non-crystalline In–Ga–Zn oxide with [In]:[Ga]:[Zn] = 1:4:1, O atom (neighbours Ga at 1.82 Å (which has 4 O), Zn at 1.93 Å (3 O), In at 2.11 Å (6 O)), defect-free, quenched sample 4, 1 eV broadening, energy scale calibrated to ZnO's measured peak by LAK with a full core hole on r²SCAN geometries (remark: not checked against measurements; a learned potential made the glass) => maximum cross-section σ_max of the 1st of 3 O K-edge absorption peaks 1.08 Mb, peak absorption cross section at the oxygen K edge (2nd peak out of 3) 0.74 Mb, O K-edge absorption cross section at the 3rd of 3 peaks 0.40 Mb